Computed values

formula  space group  system  functional  remark  defect formation energy [eV]
NiCsC$_2$N$_2$Cl  No. 139  neutral vacancy on the Cs sublattice (V$_\text{Cs}$), 28 atoms per supercell, pure elements as reference  PET-OMat-S (machine-learned potential)  -  3.61
CaCu6As2  P4/mmm  neutral Cu vacancy (14-fold site), 36-atom cell, from the pure elements  r²SCAN  -  1.04
Cr$_4$ZrHf  No. 216  neutral vacancy on the Hf sublattice (V$_\text{Hf}$), 24 atoms per supercell, pure elements as reference  r2SCAN-L  -  5.08
AlInSc  No. 187  neutral In-on-Sc antisite (In$_\text{Sc}$), 36 atoms per supercell, pure elements as reference  HSE  doubtful: it includes the strain energy of another functional's geometry  2.12
InY$_5$Se$_4$  No. 87  neutral Y interstitial (Y$_\text{i}$), 30 atoms per supercell, pure elements as reference  SevenNet-0 (machine-learned potential)  -  2.84
MoPd3  I4/mmm  neutral Mo vacancy, 36-atom cell, Mo-rich  r²SCAN  -  0.67
In$_4$AgMg$_5$  No. 123  neutral vacancy on the In sublattice (V$_\text{In}$) (site 2 of 2), 40 atoms per supercell, pure elements as reference  DFT-LDA  doubtful: it includes the strain energy of another functional's geometry  0.81
AlTi$_3$Zr$_2$  No. 190  neutral Ti-on-Zr antisite (Ti$_\text{Zr}$), 36 atoms per supercell, pure elements as reference  GGA-PBEsol  -  0.13
SnPdTi$_6$  No. 200  neutral vacancy on the Sn sublattice (V$_\text{Sn}$), 32 atoms per supercell, pure elements as reference  DFT-LDA  doubtful: it includes the strain energy of another functional's geometry  4.48
Ga$_4$SrBaO$_8$  No. 44  neutral vacancy on the O sublattice (V$_\text{O}$) (site 1 of 3), 28 atoms per supercell, pure elements as reference  MACE-MPA-0+D3(BJ) (machine-learned potential)  -  4.35
Cu$_3$Au$_2$  No. 166  neutral vacancy on the Cu sublattice (V$_\text{Cu}$), Cu-rich limit, 35-atom supercell  GGA-PBEsol  -  0.54
zinc diarsenide (ZnAs$_2$)  No. 98  neutral vacancy on the Zn sublattice (V$_\text{Zn}$), As-rich limit, 24-atom supercell  HSE  doubtful: it includes the strain energy of another functional's geometry  2.19